First-principles data

formula  functional  remark  200 °C forward rate constant, log10(k/s⁻¹)  300 °C forward rate constant, log10(k/s⁻¹)  400 °C forward rate constant, log10(k/s⁻¹)  log10 of the site-normalized backward rate constant in s⁻¹ at unit coverages, 300 °C
bond scission in SiICH3* yielding SiCH3* + I* on Si-terminated TiSi(210) (axes chosen so that b < c < a)  harmonic transition-state theory on RPBE//rev-vdW-DF2  -  8.8  9.5  10.1  13.1
MoO(NH)(OH)_ads → MoO(OH)_ads + NH_ads on Mo2N(001) (β phase, Mo/N surface termination)  harmonic transition-state theory on rev-vdW-DF2  this method missed its lab check on barriers  3.6  5.2  6.3  0.7